Task: estimate the harmonic transition-state theory on rev-vdW-DF2 result for the reaction RuCl4* + Zn* → RuCl3* + ZnCl* on Ru(0001) precovered with 15.7 Zn per nm² (1.02 nm² cell) (remark: this method missed its lab check on clean surfaces' barriers; the path's real top is probably higher; the barrier may be too low, as DFT didn't follow the whole path; only an estimate, as no saddle converged; may be too fast, as any rise to the separated fragments isn't counted).
Answer: log10 of the forward rate constant in site⁻¹ s⁻¹ at 200 °C and unit coverages 9.6, log10 of the forward rate constant in site⁻¹ s⁻¹ at 300 °C and unit coverages 10.2 and log10 of the forward rate constant in site⁻¹ s⁻¹ at 400 °C and unit coverages 10.6

Q: What does harmonic transition-state theory on r2SCAN+rVV10//rev-vdW-DF2 give for the dissociation of adsorbed CH3CH2I into adsorbed CH2CH2I and H on Mo(110) with 1.7 preadsorbed ethylbenzene molecules per nm² (1.75 nm² cell, PhEt: ethylbenzene) (remark: the same calculation in rev-vdW-DF2 missed its lab check on clean surfaces' barriers; the layer rearranges into a higher form than its reference, and a lower one may exist; the search may have missed a lower arrangement of the layer; the saddle is mainly another motion than the bond's breaking; may be too fast, as any rise to the separated fragments isn't counted; a reactant or product has no intact minimum; further bonds break past the saddle)?
A: The log10 of the forward rate constant in s⁻¹ at 200 °C is 10.5, the log10 of the forward rate constant in s⁻¹ at 300 °C is 10.8 and the log10 of the forward rate constant in s⁻¹ at 400 °C is 11.0.

Q: What does harmonic transition-state theory on r2SCAN+rVV10//rev-vdW-DF2 give for the reaction Ru(C6H6)(chd)* → Ru(C6H6)* + chd* on Al/Ru-terminated RuAl(110) (chd: 1,3-cyclohexadiene) (remark: the same calculation in rev-vdW-DF2 missed its lab check on barriers; the path may rise further; only an estimate, as no saddle converged; the slab's lower magnetic state isn't used)?
A: The log10 of the forward rate constant in s⁻¹ at 200 °C is 1.1, the log10 of the forward rate constant in s⁻¹ at 300 °C is 3.1, the log10 of the forward rate constant in s⁻¹ at 400 °C is 4.5, the log10 of the reverse rate coefficient in s⁻¹ per surface site at 300 °C, for unit coverages of the reacting species is -19.4 and the base-10 logarithm of the reactive sticking coefficient at 300 °C is -3.4.

Q: What does harmonic transition-state theory on rev-vdW-DF2 give for CH2N* dissociating to CH2* + N* on Al/Cu-terminated θ-CuAl2(101) (remark: this method missed its lab check on barriers)?
A: The log10 of the forward rate constant in s⁻¹ at 200 °C is 0.4, the log10 of the forward rate constant in s⁻¹ at 300 °C is 2.7 and the log10 of the forward rate constant in s⁻¹ at 400 °C is 4.4.

Q: What does harmonic transition-state theory on optB88-vdW//rev-vdW-DF2 give for CH3OH* → CH3O* + H* on Rh(111) with 1.3 hfac ligands per nm² preadsorbed (1.57 nm² cell, hfac: hexafluoroacetylacetonate) (remark: the same calculation in rev-vdW-DF2 missed its lab check on clean surfaces' barriers; the barrier may be too high, as the path starts above the reactants' lowest state)?
A: The log10 of the forward rate constant in s⁻¹ at 200 °C is 1.8, the log10 of the forward rate constant in s⁻¹ at 300 °C is 3.8, the log10 of the forward rate constant in s⁻¹ at 400 °C is 5.3 and the log10 of the reverse rate coefficient in s⁻¹ per surface site at 300 °C, for unit coverages of the reacting species is 4.3.

Q: What does harmonic transition-state theory on rev-vdW-DF2 give for the reaction CN* → C* + N* on Si-terminated HfSi(210) (axes b < c < a) (remark: this method missed its lab check on barriers; the surface itself rearranges)?
A: The log10 of the forward rate constant in s⁻¹ at 200 °C is 5.1, the log10 of the forward rate constant in s⁻¹ at 300 °C is 6.5, the log10 of the forward rate constant in s⁻¹ at 400 °C is 7.5 and the log10 of the reverse rate coefficient in s⁻¹ per surface site at 300 °C, for unit coverages of the reacting species is 4.6.

Task: estimate the harmonic transition-state theory on rev-vdW-DF2 result for the dissociation of adsorbed Si2H6 into adsorbed SiH3SiH2 and H on the Cl-covered, Si-terminated NbSi2(10-12) surface (9.1 Cl nm⁻²) (slab cell with a surface area of 1.53 nm²) (remark: this method missed its lab check on clean surfaces' barriers; the surface itself rearranges; the layer rearranges into a lower form than its reference; an adsorbed state may be short-lived; it may split as it lands; the layer has a lower arrangement that the search missed; counts from the reactant's rearranged layer; the top may be too high, as its layer is in a higher form than the reactant's; the search may have missed a lower arrangement of the layer; may include a further rebuilding of the surface; the barrier may be far too high, as the top wasn't joined to the reactant; getting through the layer probably has a higher barrier; no saddle, as the path falls straight to the products).
Answer: log10 of the forward rate constant in s⁻¹ at 200 °C 1.1, log10 of the forward rate constant in s⁻¹ at 300 °C 2.7 and log10 of the forward rate constant in s⁻¹ at 400 °C 3.8

Task: estimate the harmonic transition-state theory on r2SCAN+rVV10//rev-vdW-DF2 result for the reaction Ir(MeCp)(cod)* + O* → Ir(cod)* + cyclo[C(CH3)(O)CHCHCHCH]* on Ir(211) (cod: 1,5-cyclooctadiene) (remark: the same calculation in rev-vdW-DF2 missed its lab check on barriers; an adsorbate's ring lies on the surface, and has nearly left its metal; the saddle is only one stage's, and another may be higher; a much lower path may exist; DFT didn't follow the whole path).
Answer: log10 of the forward rate constant in site⁻¹ s⁻¹ at 200 °C and unit coverages -18.8, log10 of the forward rate constant in site⁻¹ s⁻¹ at 300 °C and unit coverages -13.3 and log10 of the forward rate constant in site⁻¹ s⁻¹ at 400 °C and unit coverages -9.4

Q: What does harmonic transition-state theory on RPBE//rev-vdW-DF2 give for Si3H8(ads) → SiH3SiH2(ads) + SiH3(ads) on Si-terminated TiSi2(111) (C54 phase) precovered with 15.4×10¹⁴ F atoms/cm² (slab cell with a surface area of 1.36 nm²) (remark: the surface itself rearranges; the layer rearranges into a lower form than its reference; an adsorbed state may be short-lived; it may split as it lands; the layer has a lower arrangement that the search missed; counts from the reactant's rearranged layer; the top may be too high, as its layer is in a higher form than the reactant's; may include a further rebuilding of the surface; only an estimate, as no saddle converged; the reactant is unbound in this method, so this means little)?
A: The log10 of the forward rate constant in s⁻¹ at 200 °C is -31.1, the log10 of the forward rate constant in s⁻¹ at 300 °C is -24.0 and the log10 of the forward rate constant in s⁻¹ at 400 °C is -18.9.

Q: What does harmonic transition-state theory on RPBE//rev-vdW-DF2 give for the reaction HCl* → Cl* + H* on Ni-terminated δ-Ni2Si(100) (axes b < a < c) precovered with 5.7 Cl per nm² (slab cell with a surface area of 1.05 nm²) (remark: an adsorbed state may be short-lived)?
A: The log10 of the forward rate constant in s⁻¹ at 200 °C is 10.2, the log10 of the forward rate constant in s⁻¹ at 300 °C is 10.8 and the log10 of the forward rate constant in s⁻¹ at 400 °C is 11.2.

Task: estimate the harmonic transition-state theory on rev-vdW-DF2 result for the reaction Al(dmap)Cl* → Al(dmap)* + Cl* on Al-terminated NiAl(100) (dmap: 1-dimethylamino-2-propoxide) (remark: this method missed its lab check on barriers).
Answer: log10 of the forward rate constant in s⁻¹ at 200 °C 11.6, log10 of the forward rate constant in s⁻¹ at 300 °C 11.8, log10 of the forward rate constant in s⁻¹ at 400 °C 11.9 and log10 of the reverse rate coefficient in s⁻¹ per surface site at 300 °C, for unit coverages of the reacting species 10.0

Q: What does harmonic transition-state theory on r2SCAN+rVV10//rev-vdW-DF2 give for the dissociation of adsorbed TaF5 into adsorbed TaF4 and F on the H-covered, Si-terminated TaSi2(10-12) surface (13.8 H nm⁻²) (slab cell with a surface area of 1.53 nm²) (remark: the same calculation in rev-vdW-DF2 missed its lab check on clean surfaces' barriers; the layer rearranges into a higher form than its reference, and a lower one may exist; may be too fast, as any rise to the separated fragments isn't counted)?
A: The log10 of the forward rate constant in s⁻¹ at 200 °C is 3.8, the log10 of the forward rate constant in s⁻¹ at 300 °C is 5.2, the log10 of the forward rate constant in s⁻¹ at 400 °C is 6.2 and the decadic logarithm of the reactive sticking coefficient at 300 °C in the absence of blocking by the layer is -5.5.